First-principles data

Crystal; Space group; Case; Functional; Remark; Result; observed
Br; No. 64; at 2 GPa; HSE06+D3; -; theoretical energy band gap 2.74 eV; -
Nd2MnIr2; C2/m; -; DFT-PBEsol; -; E_f -0.45 eV atom⁻¹; -
MnZn3Te2Se2; Cmm2; -; SevenNet-l3i5 (machine-learned potential); not the ground state; bulk modulus B 24 GPa; -
CoGaF6; No. 148; -; PET-OMat-S (machine-learned potential); -; "isotropic shear modulus μ (Hill approximation) 34.20 GPa; E_Hill 76.43 GPa; second-order elastic constant C11 69.65 GPa; second-order elastic constant C12 -13.04 GPa; second-order elastic constant C13 31.71 GPa; second-order elastic constant C33 106.0 GPa"; -
HfGeSi2O8; No. 143; biaxially strained by +0.8% in the (0001) plane; DFT-r2SCAN; -; "energy relative to the unstrained structure 0.032 meV atom⁻¹; mean in-plane stress σ∥ (positive = tensile) 0.328 GPa"; -
NiPt2Zr; No. 139; -; HISS; without LO-TO splitting; highest phonon wavenumber at q = 0 (without LO–TO splitting) 203 cm⁻¹; -
Al4Ni3CoMn8; No. 215; under uniaxial strain of -0.8% in the [110] direction; DFT-PBEsol; doubtful; net spin moment 0.41 μB per atom; -
GaNi3; No. 139; under uniaxial strain of +0.75% in the [110] direction; r2SCAN+rVV10+SOC; doubtful: the average over energy may be far from the value at the Fermi level itself, and can even change the other way; density of states within about 0.2 eV of the Fermi energy 1.282 states/eV per atom; -
Co2O3; No. 206; constrained to the Mn2O3 lattice; DFT-r2SCAN; -; theoretical energy band gap 0.00 eV; unstrained Co2O3 (phase not stated): band gap = 1.8 eV (approximate value)
SrNaSb; No. 194; under uniaxial strain of -0.5% in the [1-100] direction; DFT-r2SCAN; -; atomic volume 31.9 Å^3/atom; -
KPbCoH6; Cm; -; DFT-r2SCAN; doubtful; hole effective mass (harmonic mean over directions) 2.665 m_0; -
Sn3AuRh4; No. 123; -; BEEF-vdW; -; atomic volume 17.2 Å^3/atom; -
ZnSn4Se5; No. 79; -; DFT-HSE06; -; theoretical Eg (direct) 1.096 eV; -
Zn2Cr4CAs; No. 164; -; DFT-r2SCAN; doubtful; atomic volume 13.7 Å^3/atom; -
C5FeS5; No. 15; -; DFT (LDA); doubtful: it includes the strain energy of another functional's geometry; E_f 0.75 eV atom⁻¹; -
Al3Cu2; No. 164; biaxially strained by +1.6% in the (10-10) plane, cell otherwise fixed; DFT-HSE06; -; density of states within about 0.2 eV of the Fermi energy 0.203 states/eV per atom; -
WScN3; No. 161; -; PET-OMat-S (machine-learned potential); doubtful: the cell is unstable against strain in DFT; "isotropic shear modulus μ (Hill approximation) 53.25 GPa; E_Hill 146.2 GPa; second-order elastic constant C11 366.8 GPa; second-order elastic constant C12 168.8 GPa; second-order elastic constant C13 106.0 GPa; second-order elastic constant C33 272.0 GPa"; -
SnSr3S4; No. 221; -; DFT-PBEsol; -; me* 0.11 m_0; -
Hf5Sb4; No. 193; -; optB88-vdW; doubtful: it includes the strain energy of another functional's geometry; E_f -0.33 eV atom⁻¹; -
GaAgSc; No. 187; -; revTPSS; -; E_f -0.48 eV atom⁻¹; -
CrTe2; C2/m; spins up-up-down; mBEEF; doubtful; total energy with respect to the solution started from parallel spins 48.29 meV per Cr atom; -
Zr2MoGe2; P4/mbm; -; DFT-r2SCAN; -; E_f -0.75 eV atom⁻¹; -
Ni2Mo; No. 191; -; DFT-PBEsol; -; "density of states within about 0.2 eV of the Fermi energy 0.886 states/eV per atom; average electron speed at the Fermi level 3.938 10⁵ m/s"; -
Ni5PdFe2; No. 55; biaxially strained by -1% in the (001) plane; MACE-MPA-0 (machine-learned potential); -; "energy relative to the unstrained structure 1.975 meV atom⁻¹; mean in-plane stress σ∥ (positive = tensile) -2.745 GPa"; -